WAl3 (C2/m) by DFT (r2SCAN) => bulk modulus K 156 GPa
MoCo3Ga2 (P4/mmm) by DFT (r2SCAN) => unscreened Drude plasma frequency ħω_p 4.16 eV, minimum unscreened plasma energy over polarizations 2.98 eV, lowest plasmon excitation energy 15.32 eV, solar energy absorption of an opaque layer 43 %, light transmittance τv of a 10 nm layer 21 %, hyperbolic spectral bandwidth Δ(ħω) 0.00 eV